Crystal & Case & Method & Remark & Piezoelectric coefficient e33 [C m⁻²] & Piezoelectric coefficient e31 [C m⁻²] & Piezoelectric coefficient e32 [C m⁻²] & Piezoelectric coefficient e15 [C m⁻²] & Piezoelectric coefficient e24 [C m⁻²] \\
\hline
polar orthorhombic (Pca21) HfO2 with Ba on 6.25% of the cation sites and compensating vacancies on 3.12% of the O sites & (111) film at -2% biaxial strain, one quasi-random Hf30Ba2O62 cell, single domain, axis 1 the long one and 3 along the polarization as counted from fluorite & r²SCAN & not checked against measurements & -2.06 & -1.70 & -2.30 & -0.44 & 0.46 \\